Simulation summary

formula & method & result \\
\hline
Fm-3m Cs2PtCl6(100) on I-42d AgInSe2(110), fit 2 & r2SCAN+rVV10 with HSE06 band edges & valence band offset ΔE$_{v}$ (positive if lower in AgInSe$_{2}$) -1.59 eV; conduction band offset ΔE$_{c}$ (positive if lower in AgInSe$_{2}$) 0.678 eV \\
MgTe$_{2}$O$_{5}$(001)/t-ZrO$_{2}$(001) & r2SCAN+rVV10 with HSE06 band edges & valence band offset ΔE$_{v}$ (positive if lower in ZrO$_{2}$) 2.06 eV; conduction band offset ΔE$_{c}$ (positive if lower in ZrO$_{2}$) -0.359 eV \\
P42/mnm ZnF2(110) on P42/mnm SnO2(110) & r2SCAN+rVV10 with HSE06 band edges & valence band offset ΔE$_{v}$ (positive if lower in SnO$_{2}$) -1.08 eV; conduction band offset ΔE$_{c}$ (positive if lower in SnO$_{2}$) 2.22 eV \\
P212121 BaGeO3(001) on I4/mmm Bi2O2Te(112) & r2SCAN+rVV10 with HSE06 band edges & valence band offset ΔE$_{v}$ (positive if lower in Bi$_{2}$O$_{2}$Te) -3.46 eV; conduction band offset ΔE$_{c}$ (positive if lower in Bi$_{2}$O$_{2}$Te) 1.84 eV \\
tetragonal BaTiO$_{3}$(110)/BaB$_{2}$Se$_{6}$(001) & r2SCAN+rVV10 with HSE06 band edges & valence band offset ΔE$_{v}$ (positive if lower in BaB$_{2}$Se$_{6}$) -2.05 eV; conduction band offset ΔE$_{c}$ (positive if lower in BaB$_{2}$Se$_{6}$) -1.36 eV \\
Au$_{2}$O$_{3}$(010)/GaP(110) & r2SCAN+rVV10 with HSE06 band edges & valence band offset ΔE$_{v}$ (positive if lower in GaP) -1.26 eV; conduction band offset ΔE$_{c}$ (positive if lower in GaP) -0.973 eV \\
CdTe(110)/LaVO$_{4}$(001) & r2SCAN+rVV10 with HSE06 band edges & valence band offset ΔE$_{v}$ (positive if lower in LaVO$_{4}$) 3.19 eV; conduction band offset ΔE$_{c}$ (positive if lower in LaVO$_{4}$) -0.633 eV \\
Fm-3m Xe(110) on Fddd RuAl2(111) & r2SCAN+rVV10 with HSE06 band edges & valence band offset ΔE$_{v}$ (positive if lower in RuAl$_{2}$) -4.10 eV; conduction band offset ΔE$_{c}$ (positive if lower in RuAl$_{2}$) 2.27 eV \\
PdSe$_{2}$(001)/BaSnO$_{3}$(100) & r2SCAN+rVV10 with HSE06 band edges & valence band offset ΔE$_{v}$ (positive if lower in BaSnO$_{3}$) 1.32 eV \\
HfO$_{2}$(001) (Pbca)/Zr$_{3}$GeO$_{8}$(001) & r2SCAN+rVV10 with HSE06 band edges & valence band offset ΔE$_{v}$ (positive if lower in Zr$_{3}$GeO$_{8}$) 0.0515 eV; conduction band offset ΔE$_{c}$ (positive if lower in Zr$_{3}$GeO$_{8}$) 0.346 eV \\
hexagonal BN(0001)/ScNiSb(110), fit 2 & r2SCAN+rVV10 with HSE06 band edges & valence band offset ΔE$_{v}$ (positive if lower in ScNiSb) -3.47 eV; conduction band offset ΔE$_{c}$ (positive if lower in ScNiSb) 1.68 eV \\
ZnTe(110)/cubic CuI(110) & r2SCAN+rVV10 with HSE06 band edges & valence band offset ΔE$_{v}$ (positive if lower in CuI) 0.103 eV; conduction band offset ΔE$_{c}$ (positive if lower in CuI) -0.419 eV \\
Fm-3m CaF2(110) on P4/nmm ThOTe(001) & r2SCAN+rVV10 with HSE06 band edges & valence band offset ΔE$_{v}$ (positive if lower in ThOTe) -3.61 eV; conduction band offset ΔE$_{c}$ (positive if lower in ThOTe) 5.34 eV \\
Ba$_{2}$ZrS$_{4}$(001)/AlP(110), fit 2 & r2SCAN+rVV10 with HSE06 band edges & valence band offset ΔE$_{v}$ (positive if lower in AlP) -0.354 eV; conduction band offset ΔE$_{c}$ (positive if lower in AlP) -1.26 eV \\
InNbO$_{4}$(110)/FeSi$_{2}$(010) & r2SCAN+rVV10 with HSE06 band edges & valence band offset ΔE$_{v}$ (positive if lower in FeSi$_{2}$) -3.45 eV; conduction band offset ΔE$_{c}$ (positive if lower in FeSi$_{2}$) -0.206 eV \\
PbCl$_{2}$(001)/SiO$_{2}$(110) (I$\bar{4}$2d) & r2SCAN+rVV10 with HSE06 band edges & valence band offset ΔE$_{v}$ (positive if lower in SiO$_{2}$) 1.82 eV; conduction band offset ΔE$_{c}$ (positive if lower in SiO$_{2}$) -1.75 eV \\
MgAs$_{4}$(100)/GaAs(110) & r2SCAN+rVV10 with HSE06 band edges & valence band offset ΔE$_{v}$ (positive if lower in GaAs) 0.0820 eV; conduction band offset ΔE$_{c}$ (positive if lower in GaAs) 0.179 eV \\
LaCrO3(100)/LaGaO3(100) heterostructure & r2SCAN+rVV10 with HSE06 band edges & valence band offset ΔE$_{v}$ (positive if lower in LaGaO$_{3}$) 0.946 eV; conduction band offset ΔE$_{c}$ (positive if lower in LaGaO$_{3}$) -0.152 eV \\
P63/mmc InSe(0001) on Fm-3m SrF2(111) & r2SCAN+rVV10 with HSE06 band edges & valence band offset ΔE$_{v}$ (positive if lower in SrF$_{2}$) 3.56 eV; conduction band offset ΔE$_{c}$ (positive if lower in SrF$_{2}$) -4.39 eV \\
BaSiO$_{3}$(001)/hexagonal MoS$_{2}$(0001) & r2SCAN+rVV10 with HSE06 band edges & valence band offset ΔE$_{v}$ (positive if lower in MoS$_{2}$) -1.20 eV; conduction band offset ΔE$_{c}$ (positive if lower in MoS$_{2}$) 3.81 eV \\
LaRhO$_{3}$(100)/SiC(110) (F$\bar{4}$3m) & r2SCAN+rVV10 with HSE06 band edges & valence band offset ΔE$_{v}$ (positive if lower in SiC) -0.435 eV; conduction band offset ΔE$_{c}$ (positive if lower in SiC) -0.512 eV \\
cubic HfO$_{2}$(110)/trigonal SiO$_{2}$(01$\bar{1}$1), fit 2 & r2SCAN+rVV10 with HSE06 band edges & valence band offset ΔE$_{v}$ (positive if lower in SiO$_{2}$) 0.601 eV; conduction band offset ΔE$_{c}$ (positive if lower in SiO$_{2}$) -1.83 eV \\
F-43m LiAlSi(100) on Pm-3m BaSnO3(100), fit 2 & r2SCAN+rVV10 with HSE06 band edges & valence band offset ΔE$_{v}$ (positive if lower in BaSnO$_{3}$) 3.15 eV; conduction band offset ΔE$_{c}$ (positive if lower in BaSnO$_{3}$) 1.03 eV \\
cubic PbTiO$_{3}$(100)/Cu$_{2}$ZnSnSe$_{4}$(100) & r2SCAN+rVV10 with HSE06 band edges & valence band offset ΔE$_{v}$ (positive if lower in Cu$_{2}$ZnSnSe$_{4}$) -0.244 eV; conduction band offset ΔE$_{c}$ (positive if lower in Cu$_{2}$ZnSnSe$_{4}$) 1.70 eV \\
SrH$_{2}$(100)/cubic ZnS(110) & r2SCAN+rVV10 with HSE06 band edges & valence band offset ΔE$_{v}$ (positive if lower in ZnS) -0.658 eV; conduction band offset ΔE$_{c}$ (positive if lower in ZnS) 0.149 eV \\
TiS$_{3}$(001)/AlInAs$_{2}$(100) [zincblende (110)] & r2SCAN+rVV10 with HSE06 band edges & valence band offset ΔE$_{v}$ (positive if lower in AlInAs$_{2}$) -0.473 eV; conduction band offset ΔE$_{c}$ (positive if lower in AlInAs$_{2}$) -0.784 eV \\
NiF$_{2}$(100)/t-ZrO$_{2}$(100) & r2SCAN+rVV10 with HSE06 band edges & valence band offset ΔE$_{v}$ (positive if lower in ZrO$_{2}$) 0.154 eV; conduction band offset ΔE$_{c}$ (positive if lower in ZrO$_{2}$) 0.451 eV \\
F-43m BP(110) on P-3m1 SrMg2As2(0001), fit 2 & r2SCAN+rVV10 with HSE06 band edges & valence band offset ΔE$_{v}$ (positive if lower in SrMg$_{2}$As$_{2}$) -0.698 eV; conduction band offset ΔE$_{c}$ (positive if lower in SrMg$_{2}$As$_{2}$) -0.606 eV \\
BaSb$_{2}$O$_{6}$(11$\bar{2}$0)/cubic CdS(100) & r2SCAN+rVV10 with HSE06 band edges & valence band offset ΔE$_{v}$ (positive if lower in CdS) -1.80 eV; conduction band offset ΔE$_{c}$ (positive if lower in CdS) 0.954 eV \\
SnO$_{2}$(100)/trigonal Si$_{3}$N$_{4}$(10$\bar{1}$0) & r2SCAN+rVV10 with HSE06 band edges & valence band offset ΔE$_{v}$ (positive if lower in Si$_{3}$N$_{4}$) -1.67 eV; conduction band offset ΔE$_{c}$ (positive if lower in Si$_{3}$N$_{4}$) -4.96 eV \\
AlSb(110)/GeSe(001) & r2SCAN+rVV10 with HSE06 band edges & valence band offset ΔE$_{v}$ (positive if lower in GeSe) 0.0235 eV; conduction band offset ΔE$_{c}$ (positive if lower in GeSe) 0.246 eV \\
Cc Cu2SiS3(010) on F-43m AlSb(110) & r2SCAN+rVV10 with HSE06 band edges & valence band offset ΔE$_{v}$ (positive if lower in AlSb) -0.304 eV; conduction band offset ΔE$_{c}$ (positive if lower in AlSb) 0.648 eV \\